Within LDA (VWN), BaRuAs [P4/nmm] is found to have a density of states within about 0.2 eV of the Fermi level of 0.762 states/eV per atom.
CaCdOS [P6_3mc] was studied in DD-RSH-CAM, where its calculated smallest direct gap equals 3.456 eV.
FePt [R-3m] was studied in r2SCAN+SOC, where its net magnetic moment equals 1.69 μB/atom. As measured, FePt (L1_0, P4/mmm) has a saturation moment per atom of 1.7 μB (approximate value, magnetometry).
BaRh3Zn2 [P6/mmm] (under biaxial strain of -1.2% in the (0001) plane) was studied in PET-OMat-S (machine-learned potential), where its volume equals 18.4 Å³/atom.
Within hybrid DFT (HSE06), Nb4MoSi3C8 [P3m1] (remark: doubtful: it includes the strain energy of another functional's geometry) is found to have a formation energy of 0.14 eV/atom.
Cu2CdGeTe4 [I-42m] (under biaxial strain of +1.2% in the (001) plane) was studied in DFT (r2SCAN), where its energy relative to the unstrained cell equals 1.468 meV/atom and its mean in-plane stress, positive in tension equals 0.714 GPa.
Within DFT (r2SCAN), Ag2Al2STe3 [P1] (P1 order with 42% unlike pairs) is found to have a hole mass (harmonic mean over directions) of 0.398 m_e and an energy relative to the C2 order of 8.044 meV/atom.
C4H12Al2B12Cl12 [P21/c] was studied in DD-r2SCANH, where its calculated band gap equals 6.19 eV.